{"formula": "Si-site P complexed with H in the vicinity of the interface between SiO2 and basal-plane 4H-SiC", "case": "5.8 Å deep in 4H-SiC, interface 1, Si-face (0001) 4H-SiC/SiO2", "xc": "DFT-HSE06", "remark": "one site in one model; the passivant doesn't stay bonded at the defect", "integrated spin density in charge state 0 [μB]": 0.00}